DFT results

compound; symmetry; system; functional; result
InVI3; R3c; -; r2SCAN+U+rVV10; net magnetization 0.00 Bohr magnetons per atom
Co2O3; C2/m; element: Co; PBEsol+U+V (U and V by linear response); largest atomic magnetic moment from PBEsol+U+V 2.70 Bohr magnetons